orthorhombic TiSi₂ (space group Fddd), randomly distributed Ag_Ti substitutional defects, 2.9 defects per 100 lattice sites, i.e. 9% of the Ti sublattice by GGA-PBEsol -> typical nearest-neighbour Ag–Ag separation 4.57 angstrom, typical nearest-neighbor distance from Ag to Ti 3.15 angstrom, typical nearest-neighbor distance from Ag to Si 2.60 angstrom, typical nearest-neighbour Ti–Ti separation 3.17 angstrom, typical nearest-neighbor distance from Ti to Si 2.53 angstrom, typical nearest-neighbour Si–Si separation 2.49 angstrom